Simulation summary

SnBr2 (space group Pnma), -3% uniaxial strain along [001]; MS1 (remark: doubtful); hole mass (harmonic mean over directions) 0.820 m_e
Pb2AlNbO6 (space group Fm-3m); vdW-DF2; hole mass (harmonic mean over directions) 0.507 m_e; shear modulus (Hill average) 80.14 GPa; Young's modulus (Hill average) 205.4 GPa; elastic constant C11 229.0 GPa; elastic constant C12 121.0 GPa
AuK₅As₂ (space group R3̄m, #166); TASK (remark: doubtful); hole mass (harmonic mean over directions) 3.170 m_e
C₄H₁₀N₂O₄ (space group Pccn, #56), +2% biaxial strain in the (010) plane, other dimensions held; r2SCAN+D3(BJ) (remark: doubtful); hole mass (harmonic mean over directions) 9.291 m_e
MgZn4S3Se2 (space group R3m); DFT (PBEsol); hole mass (harmonic mean over directions) 0.358 m_e
carbon dioxide-III, at 2 GPa; TASK; hole mass (harmonic mean over directions) 2.799 m_e
InAl2B2Sb4P (space group Imm2), on the lattice of InAl2B2Sb4As; DFT (r2SCAN); hole mass (harmonic mean over directions) 0.167 m_e
ZnCa₄S₅ (space group R3̄m, #166), on the lattice of Ca4ZnSe5; DFT (r2SCAN); hole mass (harmonic mean over directions) 0.658 m_e
B₄SbAsP₂ (space group Pm, #6), +1.5% shear strain between [010] and [001]; DFT (r2SCAN); hole mass (harmonic mean over directions) 0.321 m_e; energy relative to the unstrained cell 1.054 meV/atom; shear stress 1.654 GPa
C₁₈H₄Cl₄As₄S₄ (space group P1̄, #2), +3% uniaxial strain along [001], other dimensions held; rVV10 (remark: doubtful); hole mass (harmonic mean over directions) 2.784 m_e
In₂Sc₂Al₃N₇ (space group I4/mmm, #139), +1.5% biaxial strain in the (001) plane, other dimensions held; DFT (PBEsol); hole mass (harmonic mean over directions) 0.569 m_e; energy relative to the unstrained cell 6.403 meV/atom; mean in-plane stress, positive in tension 6.479 GPa
Al4P3Sb (space group P-4m2); DFT (PBEsol) (remark: doubtful); hole mass (harmonic mean over directions) 0.348 m_e